compound & space group & system & theory & remark & surface formation energy [J m-2] \\
\hline
Sc4IrCu2Al(10-10) & R-3m & film 4.0 angstroms in thickness & HISS & doubtful: it includes the strain energy of another functional's geometry & 1.6 \\